Simulation summary

Formula & System & Functional & Remark & Result \\
\hline
superlattice built from repeated rutile TiO$_2$/HfO$_2$ (001) bilayers & 1 and 1 cation planes in turn, stress-free, space group Cmm2, the ideal rutile cell's axes a ≤ b & r²SCAN+rVV10 & not checked against measurements & a 4.699 Å; length of lattice vector b 4.699 Å; c-axis length 3.125 Å; volume per formula unit 34.49 Å3; largest departure of a unit-cell angle from 90° 1.2 degrees \\
substitutional C at the O site in orthorhombic Hf$_{0.5}$Zr$_{0.5}$O$_2$ between TiN(111) electrodes with an excess of 5.6 O per nm² & interface 1, 6.7 Å between the site and the outermost electrode plane, in o-phase Hf$_{0.5}$Zr$_{0.5}$O$_2$, nearest neighbours 2 Hf and 1 Zr, 6.3·10¹³ cm⁻² & DFT-r2SCAN & one site in one model; includes a wider rearrangement of the stack; not checked against measurements & formation energy at the electrode Fermi level, referenced to graphite and molecular O$_2$ 5.87 eV \\
hydrolytic Si–N scission mediated by aqueous H$_3$PO$_4$ in a Si(NH$_2$)$_3$-N(SiH$_3$)$_2$ cluster representing silicon nitride & plus 3 explicit H2O, etchant conc. 1 M, proceeding associatively & ωB97M-V/SMD//B3LYP-D4 & this method missed its lab check & electronic complexation energy (reactant complex minus separated reactants) -74.9 kJ mol⁻¹; E$_{el}$(TS1, Si-O formation) − E$_{el}$(separated reactants) -63.8 kJ mol⁻¹; electronic energy of intermediate 1 (adduct) referenced to the infinitely separated reactants -86.1 kJ mol⁻¹; relative electronic energy of TS2 (2 H transfers, separated reactants as zero) -69.6 kJ mol⁻¹; INT2 (adduct) electronic energy relative to infinitely separated reactants -146.6 kJ mol⁻¹; TS3 electronic energy (H transfer, vs. free reactants) -120.0 kJ mol⁻¹ \\
EtOH adsorbed on α-quartz SiO2(0001) with 9.7 geminal silanols per nm² & molecular adsorption, coverage 0.70 nm⁻² & rev-vdW-DF2//r²SCAN+rVV10 & the same calculation in r2SCAN+rVV10 missed its lab check & E$_{slab}$+ads − E$_{slab}$ − E$_{ads}$,free -0.66 eV \\